Computed values

We ran r²SCAN+rVV10 on the reaction Mg-O + HCl → Mg-Cl + H-O of one molecule with one Mg-O bond in amorphous MgSiO3 (at one 1.91 Å bond picked for a low transition state, with the attacked Mg bonded to 5 O, and the leaving O to 1 Si and 2 Mg at angles of 88° and 170° to the bond, before the molecule comes) (remark: a learned potential made the glass) and found that its QTAIM charge of the attacked Mg center is 1.72 e and its net Bader charge on the departing O is -1.64 e.